First-principles data

compound; space group; method; result
CoPdBr4; C2/c; r2SCAN+U+rVV10; "average Bader volume of Co 11.6 Å³; average Bader volume of Pd 18.3 Å³; average Bader volume of Br 31.5 Å³"
Cr2MoO6Si; P1, No. 1; r2SCAN+U; "average Bader volume of Cr 8.6 Å³; average Bader volume of Mo 12.2 Å³; average Bader volume of Si 2.6 Å³; average Bader volume of O 11.3 Å³"
chromium manganese phosphide CrMn6P4; P-6m2, No. 187; r²SCAN; "average Bader volume of Cr 11.0 Å³; average Bader volume of Mn 10.3 Å³; average Bader volume of P 16.2 Å³"
LaPt3Au2; P6/mmm; r²SCAN; "average Bader volume of La 20.8 Å³; average Bader volume of Pt 19.9 Å³; average Bader volume of Au 18.5 Å³"
Mo-Ni-Ir compound MoNi2Ir; I-4m2, No. 119; r²SCAN; "average Bader volume of Mo 12.4 Å³; average Bader volume of Ni 10.6 Å³; average Bader volume of Ir 16.8 Å³"
calcium palladium copper antimonide Ca2PdCuSb2; P-6m2, No. 187; r²SCAN; "average Bader volume of Ca 14.7 Å³; average Bader volume of Pd 25.8 Å³; average Bader volume of Cu 20.1 Å³; average Bader volume of Sb 35.1 Å³"
gallium chromium sulfide GaCr4S8; F-43m, No. 216; r²SCAN; "average Bader volume of Ga 12.9 Å³; average Bader volume of Cr 9.5 Å³; average Bader volume of S 23.8 Å³"
Ti-V-Sn compound Ti6VSn; Amm2, No. 38; r²SCAN; "average Bader volume of Ti 15.2 Å³; average Bader volume of V 21.7 Å³; average Bader volume of Sn 28.2 Å³"
Ti-Zn-In compound Ti6ZnIn; Pm-3, No. 200; r²SCAN; "average Bader volume of Ti 14.5 Å³; average Bader volume of Zn 22.6 Å³; average Bader volume of In 26.6 Å³"
Mn-Co-Rh compound Mn2CoRh; Imm2, No. 44; r²SCAN; "average Bader volume of Mn 11.3 Å³; average Bader volume of Co 12.6 Å³; average Bader volume of Rh 17.5 Å³"
sodium gallium rhodium oxide Na2GaRhO4; P2/m, No. 10; r²SCAN; "average Bader volume of Na 7.5 Å³; average Bader volume of Ga 7.3 Å³; average Bader volume of Rh 12.2 Å³; average Bader volume of O 12.3 Å³"
thallium rhenium chloride Tl6ReCl12; R-3, No. 148; r2SCAN+rVV10; "average Bader volume of Tl 29.7 Å³; average Bader volume of Re 12.8 Å³; average Bader volume of Cl 30.0 Å³"
BaSrMnSe3; Pnma; r2SCAN+rVV10; "average Bader volume of Ba 27.5 Å³; average Bader volume of Sr 19.7 Å³; average Bader volume of Mn 14.4 Å³; average Bader volume of Se 36.4 Å³"
BaN8Si6; Imm2, No. 44; r²SCAN; "average Bader volume of Ba 24.1 Å³; average Bader volume of Si 4.5 Å³; average Bader volume of N 16.1 Å³"
As2CuLa2O2Pd; P-4m2, No. 115; r²SCAN; "average Bader volume of La 19.7 Å³; average Bader volume of Pd 19.0 Å³; average Bader volume of Cu 13.7 Å³; average Bader volume of As 23.8 Å³; average Bader volume of O 13.6 Å³"
AsF6ISe6; P2/c, No. 13; r2SCAN+rVV10; "average Bader volume of As 5.0 Å³; average Bader volume of Se 27.5 Å³; average Bader volume of I 37.7 Å³; average Bader volume of F 15.3 Å³"